First-principles data

## stannite-type CuMn2InSe4 in I-42m
r²SCAN results
formation energy: -0.8 eV/atom

## PdCu₂Al₃ in No. 123, +1.6% biaxial strain in the (001) plane
revTPSS results
density of states within about 0.2 eV of the Fermi level: 0.257 states/eV per atom